The (001) surface of RbPd2Ge2 (I4/mmm) was studied in DFT (r2SCAN), where its specific surface energy equals 0.32 J m⁻². TlCl3(001) (Pnnm) was studied in r2SCAN+rVV10, where its specific surface energy equals 0.26 J m⁻². β-MoB(010) was studied in r2SCAN+rVV10, where its specific surface energy equals 3.15 J m⁻². The (100) surface of RaAuAs (Cmcm) was studied in r2SCAN+rVV10, where its specific surface energy equals 0.52 J m⁻². The (10-14) surface of alpha-LiAlO2 (R-3m) was studied in DFT (r2SCAN), where its specific surface energy equals 1.12 J m⁻². Within DFT (r2SCAN), ordered W0.25Mo1.75N3(100) (Cm) is found to have a specific surface energy of 2.69 J m⁻². Within DFT (r2SCAN), LiTaN2(10-14) (R-3m) is found to have a specific surface energy of 1.05 J m⁻². BaPrNi2(001) (Pmmn) (without spin polarization) was studied in DFT (r2SCAN), where its specific surface energy equals 0.17 J m⁻². Within DFT (r2SCAN), the (0001) surface of CoTiS2 (P-3m1) is found to have a specific surface energy of 0.04 J m⁻². Within DFT (r2SCAN), CsYNi4As4(001) (P4/mmm) (alternate slab termination, spin-restricted) is found to have a specific surface energy of 0.58 J m⁻². Within DFT (r2SCAN), ordered Mg0.5Zn0.5Pd(331) (Fm-3m) is found to have a specific surface energy of 1.38 J m⁻². The (10-11) surface of RaUO4 (R-3m) was studied in r2SCAN+rVV10 (remark: may be polar), where its specific surface energy equals 1.59 J m⁻². The (110) surface of TlPb2Cl2F5 (C2/m) was studied in r2SCAN+rVV10, where its specific surface energy equals 0.06 J m⁻². Within r2SCAN+rVV10, YHSe(10-11) (P-6m2) is found to have a specific surface energy of 1.16 J m⁻². Within DFT (PBE), the (331) surface of Ni2ZrAl (Fm-3m) (no spin) is found to have a specific surface energy of 1.85 J m⁻². The (11-20) surface of BP (P63mc) was studied in DFT (r2SCAN), where its specific surface energy equals 1.93 J m⁻². Within DFT (r2SCAN), Rh2Ge(112) (Pnma) is found to have a specific surface energy of 1.82 J m⁻². Within r2SCAN+rVV10, Hf2Pb(110) (I4/mmm) is found to have a specific surface energy of 1.64 J m⁻². Y2RuPd(331) (Fm-3m) was studied in r2SCAN+rVV10, where its specific surface energy equals 1.71 J m⁻². Within r2SCAN+rVV10, the (01-12) surface of La2YRh2 (R-3) is found to have a specific surface energy of 1.17 J m⁻². TiPtAu(001) (P4/nmm) was studied in DFT (r2SCAN), where its specific surface energy equals 1.69 J m⁻². Within DFT (r2SCAN), B-Ta2O5(100) is found to have a specific surface energy of 1.02 J m⁻². Sc3BBi(110) (Pm-3m) was studied in r2SCAN+rVV10, where its specific surface energy equals 1.66 J m⁻². Within DFT (r2SCAN), Pt3Al(311) (Fm-3m) (another cut of the same face) (remark: perhaps lowered by a distortion) is found to have a specific surface energy of 1.33 J m⁻².